Simulation summary

Q: What does transition-state theory on rev-vdW-DF2//r2SCAN+rVV10 give for the reaction O-H* + Ru(tmm)(CO)3 → O-Ru(CO)3(tmm·H)* (Ru(tmm)(CO)3 = tricarbonyl(trimethylenemethane)ruthenium) at a full inhibitor layer of acetic acid (bound by AcOH + OH* → C2H3O2* + H2O; 3.4 per nm²), less one molecule per cell, on amorphous SiO2 with 4.1 OH per nm² (1.45 nm² cell, gas at 10 Pa) (remark: not checked against measurements; one patch of a glass that a learned potential made; the slab has a lower form; with estimated vibrations)?
A: The Arrhenius activation energy of the surface reaction starting from the adsorbed state at 250 °C is 1.23 eV, the log10 of the surface reaction rate constant relative to the adsorbed state, k in s⁻¹, T = 250 °C is 0.6, the log10(k_−1/s⁻¹) for the reverse step at 250 °C is 3.7 and the log10 of the one-way (forward) rate per site in s⁻¹ at 250 °C, with no reverse reaction is -8.8.

Task: estimate the HSE06 on r2SCAN geometries result for a Zn atom (bonded to 4 O at 1.91 to 2.07 Å) in amorphous In-Zn oxide (In:Zn = 1:3) (defect-free, quenched sample 1) (remark: such values missed their lab check; a learned potential made the glass).
Answer: C_Q (e²qQ/h) of ⁶⁷Zn 17.3 MHz

Task: estimate the rev-vdW-DF2 result for the reaction HCOOH* → HCO* + OH* on Mo(110) precovered with 10.7 F per nm² (1.12 nm² cell) (remark: this method missed its lab check on clean surfaces' barriers; the layer has a lower arrangement that the search missed; the barrier may be too high, as the path starts above the reactants' lowest state; the layer rearranges into a higher form than its reference, and a lower one may exist; any barrier to entering the layer is left out).
Answer: apparent activation energy relative to the gas-phase reactant -0.89 eV

Task: estimate the PBE0-D3(BJ) on r2SCAN+rVV10 geometries result for one N2 molecule in amorphous SiO2 with one OH group to six Si (modelled as Si36O75H6) (at one cell's lowest site, centred 3.17 Å from the nearest atom of the undisturbed glass, closest contact N to O 3.05 Å) (remark: not checked against measurements; the glass is a bond-switching model).
Answer: dissolution energy (referenced to the free gas, negative if favorable) -0.29 eV

Q: What does transition-state theory on rev-vdW-DF2//r2SCAN+rVV10 give for the reaction Si2Cl6 → Si(SiCl3)Cl2* + Cl* at a full inhibitor layer of butanethiol (bound by BuSH → C4H9S* + ½ H2; 6.1 per nm²) on clean (111) surface of copper (supercell area 1.48 nm², p_gas = 10 Pa) (remark: not checked against measurements; a surface atom is drawn up, over an unknown barrier; from a constrained structure, not a true saddle; its electronic state is in doubt; with estimated vibrations)?
A: The Arrhenius activation energy of the surface reaction starting from the adsorbed state at 400 °C is 2.44 eV, the log10 of the surface reaction rate constant relative to the adsorbed state, k in s⁻¹, T = 400 °C is -5.2 and the log10 of the reactive sticking coefficient at 400 °C is -20.6.

Task: estimate the ωB97X-D3(BJ) result for gaseous Mo(PMe3)⁻ (sextet, anion of: (trimethylphosphine)molybdenum).
Answer: r(Mo-P) 2.543 Å

Task: estimate the RPBE//rev-vdW-DF2 result for the reaction Ru(C2H5)Cp(CO)2* → Ru(C2H4)Cp(CO)2* + H* on Ru(0001) precovered with 1.9 (Cp) per nm² (slab area 1.59 × 10⁻¹⁴ cm² per cell) (remark: the reactant is unbound in this method, so this means little).
Answer: E_TS − E_IS, with the adsorbed reactant as initial state 1.15 eV

Q: What does transition-state theory on HSE06-D3(BJ)//r2SCAN+rVV10 give for H2 adsorbed on Si(100)-(2×1) with H-Si-Si-H surface dimers (one H per dimer atom) (supercell area 1.18 nm², p_gas = 10 Pa) (remark: not checked against measurements)?
A: The log10 θ_eq of the intact molecule at 250 °C, neglecting reactions is -7.3.

Q: What does r2SCAN on r2SCAN+rVV10 geometries give for the reaction Si-O + HBr → Si-Br + H-O of one molecule with one Si-O bond in carbon-doped oxide (SiCOH) with one CH3 per Si (amorphous Si22C22O33H66 model) (r(Si–O) = 1.65 Å, θ(Si–O–Si) = 128°, one bond selected for low E_product, attacked Si CN = 3 (O) + 1 (C), leaving O CN = 2 (Si)) (remark: the same calculation in r2SCAN+rVV10 missed its lab check on reaction energies; the glass is a bond-switching model)?
A: The energy change on reaction, starting from the free gas and the gas-free glass (negative when favoured) is -0.02 eV.

Q: What does r²SCAN give for an ordered alloy with C substituting for 1 of 8 Al atoms in AlN (P63mc, #186) (wurtzite, charge-neutral Al7CN8 supercell, space group P3m1, uniaxial tension along [0001], other stress components relaxed) (remark: run without spin, though a magnetic state lies lower at the highest stress)?
A: The min. C-N distance at max. stress (neighbors defined at zero strain) is 1.52 Å, the longest C-N distance at maximum stress among pairs that are neighbours in the undeformed lattice is 1.77 Å, the min. Al-N distance at max. stress (neighbors defined at zero strain) is 1.86 Å and the longest Al-N distance at maximum stress among pairs that are neighbours in the undeformed lattice is 2.05 Å.

Q: What does HSE give for a vacancy–Si defect pair (Va(Al)–Si(Al)) in sapphire (Al2O3) (charge +1, spin 3/2, about C3 symmetry, nucleus: Si with 6 O at 1.77 to 1.87 Å, part of the defect, 3.8 Å from the atom with the most spin) (remark: the ground state is unsure; the isotropic part lacks core polarization)?
A: The isotropic part of the ²⁹Si hyperfine tensor is 0.62 MHz and the anisotropic HF interaction constant b for ²⁹Si (defined by A∥ = a + 2b) is -0.16 MHz.

Task: estimate the r2SCAN+rVV10 result for a free-standing (101) film of 8 cation layers cut from polar orthorhombic (Pca21) ZrO2 (polar axis c, with 1 × (O replaced by N on the positive face and H⁺ added on the negative face) per 37 Å² cell) (remark: not checked against measurements).
Answer: surface formation energy (mean of both faces, relative to the crystal and free NH3 and H2O at 0 K) 2.15 J m⁻², formation energy relative to bulk monoclinic P21/c and gas-phase NH3 and H2O at 0 K 656.8 meV per cation, energy of the parent bulk crystal relative to the bulk monoclinic (P21/c) phase 34.8 meV per cation and surface charge-pair formation energy E_f with respect to the clean film (per pair, NH3 in, H2O out, favorable if negative) 0.032 eV